Computed values

With optB88-vdW, we obtain for hafnium on the zirconium site (Hf<sub>Zr</sub>) (14-fold site) in Zr<sub>3</sub>GeN (Cmcm) (substituted fraction x = 1/18) (remark: doubtful: it includes the strain energy of another functional's geometry) an energy of substitution of 0.09 eV.
With DFT-PBEsol, we obtain for a (001)-oriented Fe<sub>2</sub>Co surface (Fmmm) (11.9-Å-thick slab) an average nearest-neighbour interatomic distance of 2.395 Å, a separation of the film's two opposite outermost atomic planes of 9.816 Å and a smallest interatomic separation of 2.382 Å.
With DFT (LDA), we obtain for a (110)-oriented Zr<sub>4</sub>CN<sub>3</sub> surface (P4/mmm) (11.5-Å-thick slab) a density of states within about 0.2 eV of the Fermi energy of 0.363 states/eV per atom.
With PET-OMat-S (machine-learned potential), we obtain for platinum on the cobalt site (Pt<sub>Co</sub>) (next to 6 Co, 3 Cu and 5 Ti) in Ti<sub>3</sub>Co<sub>4</sub>Cu (R-3m) (substituted fraction x = 1/16) an energy of substitution of -0.66 eV.
Calculations on a neutral hafnium-on-aluminum antisite (Hf<sub>Al</sub>) in Hf<sub>6</sub>MoAl (C2/m) (supercell size: 32 atoms, reference: pure elements) with DFT-HSE06 (remark: doubtful: it includes the strain energy of another functional's geometry) yield a defect formation enthalpy ΔH<sub>f</sub> of 2.88 eV.
With DFT (LDA), we obtain for the (101) surface of Ag2HgI4 (I-42m) (17.0 Å film) an ionization potential of 6.03 eV.
With BEEF-vdW, we obtain for a neutral platinum-on-lanthanum antisite (Pt<sub>La</sub>) (next to 7 Pt) in La<sub>4</sub>Pt<sub>3</sub>Au (Pmm2) (32-site supercell) a density of states within about 0.4 eV of the Fermi energy of 0.736 states/eV per atom.
Calculations on silicon on the aluminum site (Si<sub>Al</sub>) in Al<sub>6</sub>Ge<sub>5</sub> (R-3c) (substituted fraction x = 1/24) with DFT (LDA) yield a computed HOMO-LUMO gap of 0.000 eV.
Calculations on a neutral selenium vacancy (V<sub>Se</sub>) in YPd<sub>3</sub>Se<sub>4</sub> (Pm-3n) (32-site supercell) with DFT-r2SCAN yield an avg. 1NN radial relaxation around the defect (+ outward, − inward) of -0.112 Å and a maximum change in position of a host atom of 0.177 Å.
Calculations on LaIrZn (P-6m2) with r2SCAN+D3(BJ)-ATM+SOC yield a formation enthalpy of -0.57 eV atom⁻¹.
Calculations on Ga₁₀InAlP₈As₄ (Cm) with DFT-PBEsol yield a crystallographic density D<sub>x</sub> of 4.487 g/cm^3, an average nearest-neighbour interatomic distance of 2.377 Å, a unit cell dimension a of 39.04 Å, a b-axis lattice constant of 3.932 Å, a lattice constant c of 6.786 Å and an angle between the a and c axes of the conventional cell of 99.90 deg.
Calculations on Ru substituting for Fe (next to 4 Co and 4 Fe) in Fe2CoGe (F-43m) (1 in 16) with DFT-r2SCAN yield a density of states within about 0.4 eV of the Fermi energy of 0.620 states/eV per atom, an electron spin polarization in an energy window around E<sub>F</sub> of -35.02 %, a total magnetic moment per cell of 46.44 μ_B and a maximum site-projected spin moment of 2.874 μ_B.